According to GGA-PBEsol, the potassium tantalum bismuth oxide K2TaBiO6 in Fm-3m (remark: doubtful: the cell and its end members may not have kept one structure) has a KTaO3–KBiO3 mixing energy (Pm-3m endmembers as reference) of -2.290 meV/atom.